Simulation summary

crystal & space group & case & method & result \\
\hline
KCdI2Br & P4/mmm & - & LDA (VWN) & computed E_gap 0.00 eV \\
NbWIrO₉ & P3m1, No. 156 & - & PET-OMat-S (machine-learned potential) & elastic stiffness constant C44 165.6 GPa; ν_VRH 0.283; longitudinal acoustic velocity (polycrystalline average) 7.497 km s⁻¹; shear sound speed (polycrystalline) 4.121 km s⁻¹; elastic-constant Debye temperature T_D 561.2 K \\
Y₂Se₃ & C2/m, No. 12 & -1.5% biaxial strain in the (001) plane & SCAN0 & computed E_gap 2.96 eV \\
In₄N₃P & P4̄3m, No. 215 & - & PET-OMAD-S (machine-learned potential) & V/N 17.7 A^3/atom \\
Sr₂TaNbF₁₄ & Pm, No. 6 & +1.5% biaxial strain in the (001) plane & HSE06+BSE & E_b^exc of the direct-exciton ground state 3.104 eV; refractive index at 589 nm including excitonic effects 1.625 \\
Cr₄Ga & I4/m, No. 87 & - & MACE-MPA-0 (machine-learned potential) & ΔE_f 0.02 eV per atom \\
Ga₅PN₃Sb & R3m, No. 160 & - & HSE12s & V/N 16.2 A^3/atom \\
BeZnS2 & P-4m2 & - & PET-OMat-S (machine-learned potential) & Voigt–Reuss–Hill shear modulus 45.62 GPa; Young's modulus E in the Hill approximation 115.0 GPa; elastic stiffness constant C11 146.7 GPa; elastic stiffness constant C12 29.86 GPa; elastic stiffness constant C13 60.20 GPa; elastic stiffness constant C33 125.3 GPa \\